| compound | case | theory | remark | result |
|---|---|---|---|---|
| reaction Mo(PhEt)2* → Mo(cyclo[C(CHCH3)CHCHCHCHCH])(PhEt)* + H* on Mo(321) | PhEt: ethylbenzene | harmonic transition-state theory on r2SCAN+rVV10//rev-vdW-DF2 | the same calculation in rev-vdW-DF2 missed its lab check on barriers; an adsorbate's ring lies on the surface, and has nearly left its metal | log10 of the forward rate constant in s⁻¹ at 200 °C 9.2; log10 of the forward rate constant in s⁻¹ at 300 °C 9.8; log10 of the forward rate constant in s⁻¹ at 400 °C 10.2 |
| reaction Rh(acac)(cod)* + O* → Rh(acac)* + cyclo[CH(O)CH2CH2CHCHCH2CH2CH]* on Rh(211) | acac: acetylacetonate, cod: 1,5-cyclooctadiene | harmonic transition-state theory on r2SCAN+rVV10//rev-vdW-DF2 | the same calculation in rev-vdW-DF2 missed its lab check on barriers; the barrier may be far too high, as the path may not begin at the reactant's lowest pose; only an estimate, as no saddle converged; the slab's lower magnetic state isn't used | log10 k_fwd (s⁻¹ per site, unit coverages) at 200 °C -9.8; log10 k_fwd (s⁻¹ per site, unit coverages) at 300 °C -5.7; log10 k_fwd (s⁻¹ per site, unit coverages) at 400 °C -2.9; log10 kb (s⁻¹ per site, unit coverages) at 300 °C -3.6 |
| the reaction IrH(CO)4* → Ir(CO)4* + H* on Ir(111) precovered with 5.8 CO per nm² | 1.03 nm² cell | harmonic transition-state theory on RPBE//rev-vdW-DF2 | the layer rearranges into a higher form than its reference, and a lower one may exist; an adsorbed state may be short-lived; it may split as it lands; only an estimate, as no saddle converged; may be too fast, as any rise to the separated fragments isn't counted; the reactant is unbound in this method, so this means little | log10 of the forward rate constant in s⁻¹ at 200 °C 11.7; log10 of the forward rate constant in s⁻¹ at 300 °C 12.1; log10 of the forward rate constant in s⁻¹ at 400 °C 12.3 |